Computed values

At the r2SCAN+rVV10 level, initially bare Nb(110), after adsorbing 13.0 H per nm² (0.92 nm² cell) (remark: from a provisional projection) shows a pre-modification mean ICOHP of the Nb-Nb back bonds that survive, at surface Nb that becomes bonded to 3 added H of -2.13 eV and a final-state average ICOHP of the unbroken back bonds to Nb of surface Nb atoms having 3 added H neighbours of -1.85 eV.